First-principles data

optB88-vdW gives Li3CdIr4Rh4Al4 (P-43m) (remark: doubtful) a near-Fermi-level density of states (DOS, window half-width ≈ 0.4 eV) of 0.583 states/eV per atom.

PBEsol predicts that Hg3Sn3Se4Te2 (C2/m) has a near-Fermi-level density of states (DOS, window half-width ≈ 0.4 eV) of 0.304 states/eV per atom.